DFT results

* substitutional N on an O site with added H near the amorphous SiO2/amorphous InGaZnO4 interface, distance from interface 1 into the amorphous InGaZnO4: 3.0 Å: TASK (remark: one site in one model; the passivant doesn't stay bonded at the defect; includes a wider rearrangement of the stack; an unsure charge correction; the same calculation in HSE06 missed its lab check) Et − Ev (+6/0), a-InGaZnO4 1.32 eV